Simulation summary

r2SCAN meta-GGA run on InGaZnO4 (R3m), (0001) surface, cation-ordered R3m structure, 17.2 Å slab, relaxed in the 1×1 cell, cut between atomic planes 1.96 Å apart, with O outermost on one side and Ga and O on the other (remark: a lower structure may be missing; may depend on the slab's thickness; on a k-mesh that may miss the band edges) finished: calculated band gap of the slab (with its surface states) = 0.00 eV